When cubic Cu₃Li (Pm3̄m, cubic) (+3.6% shear deformation between [110] and [001]) is calculated with r²SCAN (remark: doubtful), the average DOS within approximately ±0.2 eV of the Fermi level is 0.326 states/eV per atom and the average Fermi velocity is 7.643 10⁵ m/s. We ran rev-vdW-DF2 on MoPt2-type VPt2 (Immm) (-0.75% biaxial strain in the (010) plane) and found that its average DOS within approximately ±0.2 eV of the Fermi level is 0.681 states/eV per atom, its average Fermi velocity is 4.747 10⁵ m/s, its ΔE vs. the undeformed cell is 1.710 meV atom⁻¹ and its average in-plane stress (tensile positive) is -2.662 GPa. When V2S3Se (Pm) is calculated with r²SCAN, the average DOS within approximately ±0.2 eV of the Fermi level is 0.373 states/eV per atom, the spin polarisation in the vicinity of the Fermi level is 80.85 % and the maximum local spin moment is 1.213 μ_B. When trigonal S₆SnTaTi (P3m1, trigonal) is calculated with rVV10, the average DOS within approximately ±0.2 eV of the Fermi level is 0.343 states/eV per atom, the modulus of rigidity (Hill average) is 25.30 GPa, the aggregate Young's modulus Y (VRH) is 63.33 GPa, the c11 is 137.4 GPa, the c12 is 34.20 GPa and the c13 is 14.10 GPa. We ran SCAN on tetragonal La₃MnSb (P4mm, tetragonal) and found that its average DOS within approximately ±0.2 eV of the Fermi level is 0.648 states/eV per atom. When tetragonal GeMgV (P4/nmm, tetragonal) (at a pressure of 4 GPa) is calculated with MS-PBEl, the average DOS within approximately ±0.2 eV of the Fermi level is 0.537 states/eV per atom. When orthorhombic LuO₃ (Cmcm, orthorhombic) ((001) biaxial strain, ε = +1%) is calculated with optB88-vdW, the average DOS within approximately ±0.2 eV of the Fermi level is 1.082 states/eV per atom. When tetragonal Al₄BaZn₃ (P4/mmm, tetragonal) is calculated with LDA, the average DOS within approximately ±0.2 eV of the Fermi level is 0.345 states/eV per atom. We ran r²SCAN on orthorhombic Au₃In (Pmmn, orthorhombic) (at a pressure of 6 GPa) and found that its average DOS within approximately ±0.2 eV of the Fermi level is 0.282 states/eV per atom. When orthorhombic RuTi₂ (Cmcm, orthorhombic) is calculated with OFR2, the average DOS within approximately ±0.2 eV of the Fermi level is 0.767 states/eV per atom and the energy per atom referenced to the P4/mmm structure is -25.82 meV atom⁻¹. When hexagonal Mo₂N (P6₃/mmc, hexagonal) is calculated with HSE, the average DOS within approximately ±0.2 eV of the Fermi level is 0.522 states/eV per atom. Measurements on unstrained MnPt3 (Cu3Au type, Pm-3m) find an ordered moment of 3.6 μB (for Mn, 77 K, atomically ordered). We ran r²SCAN on L12 MnPt3 (Pm-3m) (+2% biaxial strain in the (111) plane, other dimensions held) and found that its average DOS within approximately ±0.2 eV of the Fermi level is 0.752 states/eV per atom, its average Fermi velocity is 4.571 10⁵ m/s, its spin polarisation in the vicinity of the Fermi level is 17.49 %, its maximum local spin moment is 4.198 μ_B, its ΔE vs. the undeformed cell is 18.61 meV atom⁻¹ and its average in-plane stress (tensile positive) is 9.251 GPa.